Computed values

LaPd2Al (space group P63/mmc, No. 194) by r2SCAN -> ⟨V_Bader⟩(La) 22.3 Å³, ⟨V_Bader⟩(Pd) 24.8 Å³, ⟨V_Bader⟩(Al) 11.3 Å³
Ba2PdBi5 (space group I4mm, No. 107) by r2SCAN+rVV10 -> imaginary part of the interband dielectric function at 3 eV 7.8, imaginary part of the interband dielectric function at 5 eV 5.0
HfRh4Zn3 (space group R-3m, No. 166) by r2SCAN -> partial DOS of Hf 5d states at EF per eV and Hf atom 0.24, partial DOS of Rh 4d states at EF per eV and Rh atom 0.51, partial DOS of Zn 3d states at EF per eV and Zn atom 0.014
Zr2RhAu3 (space group P4mm) by r2SCAN -> N(EF) 0.52 per eV per atom
Ba2GaHP4O14 (space group P-1, No. 2) by r2SCAN -> barium electric field gradient (Vzz) 5.61 ×10²¹ V/m², electric field gradient asymmetry η at the barium nucleus 0.70, Ba quadrupolar coupling constant CQ (absolute value) 32.0 MHz, highest zero-field quadrupole resonance frequency of the Ba nuclei 17.3 MHz, gallium electric field gradient (Vzz) -1.04 ×10²¹ V/m², electric field gradient asymmetry η at the gallium nucleus 0.81
Ti4CuGaN2 (space group P-6m2) by r2SCAN -> imaginary part of the interband dielectric function at 3 eV 13, imaginary part of the interband dielectric function at 5 eV 11
Ba2SrIn2 (space group C2/m, No. 12) by r2SCAN -> strontium electric field gradient (Vzz) -1.87 ×10²¹ V/m², electric field gradient asymmetry η at the strontium nucleus 0.46, Sr quadrupolar coupling constant CQ (absolute value) 13.8 MHz, highest zero-field quadrupole resonance frequency of the Sr nuclei 2.26 MHz
C6H10Ag2I2N2S2 (space group P-1, No. 2) by r2SCAN+rVV10 -> formation energy from the elements -0.11 eV atom⁻¹
NaCrO(PO4) (space group C2/c) by HSE06 -> magnitude of the largest Cr magnetic moment within atomic spheres 1.74 μB, magnitude of the largest O magnetic moment within atomic spheres 0.20 μB
La2PtSi (space group P21/m, No. 11) by r2SCAN -> average La Bader charge 1.44 e, average Pt Bader charge -1.73 e, average Si Bader charge -1.14 e
Nb14RhGa (space group Cmmm, No. 65) by r2SCAN -> cell volume per atom 17.5 Å³/atom
Ba2GaNpO6 (space group Fm-3m, No. 225) by r2SCAN -> magnetic moment at the Np site 1.80 μB, magnetic moment at the O site -0.03 μB
Sc6PTe5 (space group C2/m, No. 12) by r2SCAN (remark: metallic, and in good metals electrons carry most of the heat) -> ratio of bulk modulus to shear modulus 1.73, longitudinal speed of sound 4.62 km s⁻¹, shear wave velocity 2.64 km s⁻¹, Debye velocity 2.94 km s⁻¹, Debye temperature (ΘD) 301 K, minimum lattice thermal conductivity 0.65 W/m·K
GeH3SBr3 (space group Pc, No. 7) by HSE06 -> calculated band gap 1.90 eV
Sr2NiSi3 (space group Fmmm, No. 69) by r2SCAN -> average Sr Bader charge 1.37 e, average Ni Bader charge -0.75 e, average Si Bader charge -0.67 e
Sc4Cu3Ag (space group Pmmm, No. 47) by r2SCAN -> reflectance at 450 nm 31 %, reflectance at 550 nm 36 %, reflectance at 633 nm 46 %, reflectance at 650 nm 48 %